Computed values

When a Fe(Mn) center (site 1 of 2) in WMn2 (P6_3/mmc, #194) (1 in every 24 substituted) is calculated with PBEsol, the DOS within ~0.4 eV of EF is 1.219 states/eV per atom. When CaIrP (P2_13, #198) is calculated with vdW-DF3-opt2, the DOS within ~0.4 eV of EF is 0.254 states/eV per atom. We ran PBEsol on Nb2Cu4AlGa (P4/mmm) and found that its DOS within ~0.4 eV of EF is 0.519 states/eV per atom and its formation energy referenced to the P4/mmm phases of NbCu2Al and NbCu2Ga is -2.489 meV/atom. We ran MS0 on an Al(Ge) center (site 2 of 3) in Sr2Pd3InGe4 (C222, #21) (1 in every 12 substituted) and found that its DOS within ~0.4 eV of EF is 0.410 states/eV per atom. When a Ga(Al) center (3-fold site) in RhAl3 (P6_3/mmc, #194) (1 in every 24 substituted) is calculated with SG4, the DOS within ~0.4 eV of EF is 0.230 states/eV per atom. We ran r2SCAN on Ga substituting for Al (4-fold site) in PdAl4Si (R-3m) (1 in 16) (remark: doubtful) and found that its DOS within ~0.4 eV of EF is 0.318 states/eV per atom. We ran N12-SX on a neutral v(Bi) center in Zr6TiBi2 (P31m, #157) (simulation box of 27 atoms) (remark: doubtful: the average over energy may be far from the value at the Fermi level itself, and can even change the other way) and found that its DOS within ~0.4 eV of EF is 0.548 states/eV per atom. We ran PBEsol on W2MoAl (P4_2/mmc, #131) and found that its DOS within ~0.4 eV of EF is 0.405 states/eV per atom. We ran HSE03 on a neutral Sc(Y) center in YScInAl (P4mm, #99) (simulation box of 32 atoms) and found that its DOS within ~0.4 eV of EF is 0.505 states/eV per atom. When Ta2TiC3 (P-3m1) is calculated with HSE06, the DOS within ~0.4 eV of EF is 0.258 states/eV per atom. When a neutral v(Ga) center in HfRh2Ga (I4/mmm, #139) (simulation box of 32 atoms) is calculated with HSE06, the DOS within ~0.4 eV of EF is 0.278 states/eV per atom. We ran r2SCAN+D3(BJ)+SOC on a Cd(In) center in CuIn (P6_3/mmc, #194) (1 in every 12 substituted) (remark: doubtful) and found that its DOS within ~0.4 eV of EF is 0.357 states/eV per atom. We ran optB88-vdW on an Y(Ti) center in Ti2AlC MAX phase (P6_3/mmc, #194) (1 in every 16 substituted) and found that its DOS within ~0.4 eV of EF is 0.465 states/eV per atom. When a Ga(Nb) center in AlB2-type NbB2 (x_Ga = 6.25%) is calculated with r2SCAN, the DOS within ~0.4 eV of EF is 0.326 states/eV per atom. When Sc substituting for Au in Nb3Au (Pm-3n) (1 in 8) is calculated with r2SCAN, the DOS within ~0.4 eV of EF is 1.105 states/eV per atom. We ran HSE06 on a neutral v(In) center (8-fold site) in La9Ru4In5 (I4/mmm, #139) (simulation box of 36 atoms) and found that its DOS within ~0.4 eV of EF is 0.598 states/eV per atom.